DFT results

formula & space group & functional & result \\
\hline
hexagonal InPd₂Ca & P6₃/mmc, #194 & r2SCAN & D(E_F) 0.41 per eV per atom \\
monoclinic RuK₂CsCl₈ & P2/m, #10 & r2SCAN+rVV10 & 5p orbital population per Cs atom (occupied states) 6.0; Cs 5p-band center vs. E_F (occupied states) -6.98 eV; 3p orbital population per K atom (occupied states) 6.0; K 3p-band center vs. E_F (occupied states) -12.27 eV; 4d orbital population per Ru atom (occupied states) 6.3; Ru 4d-band center vs. E_F (occupied states) -3.44 eV \\
tetragonal AuCuTi₂ & P4mm, #99 & r2SCAN & wavelength of the reflectance dip 440 nm; reflectance at the local minimum of the reflection spectrum 46 % \\
rhombohedral NpCoMg₂O₆ & R3, #146 & r2SCAN+U & conduction-band effective mass parallel to the ab plane 4.0 m₀; electron effective mass along c 4.9 m₀ \\
tetragonal TiCrGaO₆ & P4₂nm, #102 & r2SCAN+SOC & m_orb(Cr) for M ∥ c -0.019 Bohr magnetons; orbital magnetic moment of chromium with spins along the a axis -0.018 Bohr magnetons \\
rhombohedral Cu₄SiP₁₀ & R3m, #160 & r2SCAN & ε_1 at 633 nm 17; ε_2 at 633 nm 9.2 \\
CoAu2InO6 & C2/c & r2SCAN+U & zz component of the Co electric-field-gradient tensor in its principal axis system 5.77 ×10²¹ V/m²; EFG asymmetry parameter η at the Co site 0.20; Co quadrupolar coupling magnitude 58.6 MHz; position of the highest-frequency peak in the cobalt NQR spectrum 12.5 MHz; zz component of the In electric-field-gradient tensor in its principal axis system 17.1 ×10²¹ V/m²; EFG asymmetry parameter η at the In site 0.32 \\
orthorhombic Mo₁₁V & Immm, #71 & r2SCAN & unscreened Drude plasma energy 7.27 eV; smallest principal Drude plasma energy ħω_p 6.98 eV; lowest plasmon excitation energy 11.17 eV; plasmonic figure of merit −ε′/ε″ at 633 nm 0.02; opaque-surface solar absorptance α_sol 34 %; T_vis of a 10 nm film 14 % \\